Simulation summary

* Sr4Ni3O9 in P321: r2SCAN meta-GGA (remark: the magnetic order is undecided) magnetization M 0.04 Bohr magnetons per atom
* Fe15Ir in Pm-3m: r2SCAN meta-GGA volume 12.0 Å³ per atom
* TiGeF6 in Fm-3m, (311) surface: r2SCAN meta-GGA (remark: perhaps lowered by a distortion) surface formation energy 0.09 J/m²
* MgB4 in Pnma, wavelength: 638: HSE06 with independent particles ε∞ (HSE06-IPA) 9.54
* MoRhP in Pnma, compare: mixture: LDA against the same mixture relaxed again LDA energy relative to the mixture of competing phases -22 meV per atom
* LiMgSbO4 in Imma: r2SCAN+rVV10 density ρ 4.59 g/cc, formation energy with respect to competing phases 33 meV per atom, crystal binding energy relative to isolated atoms 4.73 eV/atom
* MgCdSi2P4 in I-4: r2SCAN meta-GGA volume 21.0 Å³ per atom
* MgRh2Si in Fm-3m, (210) surface: r2SCAN meta-GGA surface formation energy 1.75 J/m²